{"compound": "ordered Hf0.5Zr0.5O2", "space_group": "No. 7", "system": "W–Al complex (W_Hf–Al_Zr), polar orthorhombic phase, Hf and Zr in alternate (001) planes, charge +2, spin 1/2, about C1 symmetry, nucleus: Zr with 7 O at 2.06 to 2.30 Å, 3.64 Å from the atom with the most spin", "method": "DD-PBE0 on HSE06 geometries", "remark": "the isotropic part lacks core polarization", "axial hyperfine parameter b of ⁹¹Zr (defined by A∥ = a + 2b) [MHz]": -0.27}
{"compound": "monoclinic ZrO2", "space_group": "P21/c", "system": "La on Zr's site next to Y on Zr's site, charge -1, spin 1/2, about C1 symmetry, nucleus: Zr with 7 O at 2.05 to 2.25 Å, 3.07 Å from the atom with the most spin", "method": "r2SCAN on HSE06 geometries", "remark": "this charge is never the stable one; the isotropic part lacks core polarization; in a test radical the isotropic part was over 25% off the all-electron value", "axial hyperfine parameter b of ⁹¹Zr (defined by A∥ = a + 2b) [MHz]": 0.25}